Task: estimate the r2SCAN+D3(BJ)-ATM result for a neutral Ti-on-V antisite (site 2 of 2) in TiTaV2O6 [R3] (40-atom cell) (remark: doubtful).
Answer: average DOS within approximately ±0.4 eV of the Fermi level 0.309 states/eV per atom, spin polarization near the Fermi level -33.87 %, total magnetic moment per cell 14.99 μ_B and largest on-site spin moment 2.144 μ_B

Task: estimate the r2SCAN+SOC result for a magnesium dopant on a silver site (site 1 of 2) in Ag3Pt5 [C2/m] (substituted fraction x = 1/9).
Answer: average DOS within approximately ±0.4 eV of the Fermi level 0.762 states/eV per atom

Q: What does PET-MAD-S 1.6 (machine-learned potential) give for Sn6V6Hf [P6/mmm] (remark: without LO-TO splitting)?
A: The top zone-centre optical mode is 293 1/cm.

Task: estimate the MS-B86bl result for MoW2TaP4 [P3m1].
Answer: average DOS within approximately ±0.4 eV of the Fermi level 0.403 states/eV per atom

Task: estimate the HSE result for TiZnN2 [I-42d].
Answer: length of lattice vector a 4.587 angstrom and unit-cell parameter c 9.112 angstrom

Task: estimate the HSE result for a PdSc6Si2(10-10) slab [P-62m] (12.6 Å slab).
Answer: vacuum work function 2.75 eV

Q: What does HSE give for an ordered Sr0.5Ca0.5Ga(010) slab [Amm2] (8.5 Å slab) (remark: doubtful: it includes the strain energy of another functional's geometry)?
A: The γ_surf is 0.66 J m⁻².

Q: What does r²SCAN give for Zn2Cd6Se5Te3 [P3m1]?
A: The length of lattice vector a is 4.363 angstrom and the unit-cell parameter c is 28.70 angstrom.